formula; space group; functional; bulk elastic modulus [GPa]
TaMo2B2; P4/mbm; DFT (r2SCAN); 298
Ga2AsSe4; P4/nnc; r2SCAN+rVV10; 30